When Y on Al's site next to Zn on Al's site in α-Al2O3 (R-3c) (charge 0, spin 1/2, about C1 symmetry, nucleus: Al with 6 O at 1.82 to 1.98 Å, 1.98 Å from the atom with the most spin) is calculated with HSE06 (remark: the isotropic part lacks core polarization), the aluminum-27 A-tensor principal value closest to zero is -11.9 MHz, the aluminum-27 A-tensor principal value ranked second by magnitude is -13.5 MHz and the largest-magnitude principal value of the ²⁷Al hyperfine tensor is -14.2 MHz. When the (Ge_Al + V_Al) complex in 2H-aluminium nitride (charge -1, spin 1/2, about Cs symmetry, nucleus: Al with 4 N at 1.89 to 1.91 Å, 2.79 Å from the atom with the most spin) is calculated with HSE06 (remark: the isotropic part lacks core polarization), the aluminum-27 A-tensor principal value closest to zero is 2.36 MHz, the aluminum-27 A-tensor principal value ranked second by magnitude is 2.36 MHz and the largest-magnitude principal value of the ²⁷Al hyperfine tensor is 3.48 MHz.